Computed values

Ag₅Cu₃ (Pmm2), Mn atom occupying a Cu lattice site (site 2 of 2), on 1 of 12 sublattice sites
functional: r²SCAN
mean density of states in a window of roughly ±0.4 eV centred on E_F: 0.288 states/eV per atom
electron spin polarization in an energy window around E_F: -6.60 %
net magnetic moment of the simulation cell (spin only): 4.281 μ_B
highest spin moment of any atom: 4.226 μ_B